Simulation summary

compound & space group & system & method & result & experiment \\
\hline
Mn2InAsTe & I4mm & - & r2SCAN & largest atomic magnetic moment 3.99 μB; saturation magnetisation μ_0M_s 0.00 T; magnetic energy difference ΔE = E_other − E_FM (lowest-energy other order) -394.9 meV per magnetic atom & - \\
orthorhombic strontium azide & Fddd & - & r2SCAN & theoretical density 2.73 g/cm³; signed distance to the hull of all other phases (positive above) 44 meV per atom; atomization energy per atom 4.59 eV per atom & density = 2.73 g/cm³ \\
monoclinic FeV2S4 & C2/m & - & r2SCAN & theoretical density 4.08 g/cm³; atomization energy per atom 4.71 eV per atom; DOS(E_F) 0.18 per eV per atom & - \\
rhombohedral KFeAsO4 & R-3 & transition: Néel & r2SCAN+U fit to orders, mean field & molecular-field Néel point (fit to ordered spin states) 100 K & - \\